Simulation summary

formula & space group & theory & remark & ω$_{max}$(Γ) [cm^-1] \\
\hline
Pb3Si4C2Ge5 & R3m & PET-OMAD-S (machine-learned potential) & without LO-TO splitting & 723 \\
ZnSc2GeO6 & P-3m1 & rev-vdW-DF2 & without LO-TO splitting & 691 \\
MgTiBr$_{6}$ & R$\bar{3}$, No. 148 & HISS & without LO-TO splitting & 277 \\
TiVSi & P4/nmm, No. 129 & LDA & without LO-TO splitting & 424 \\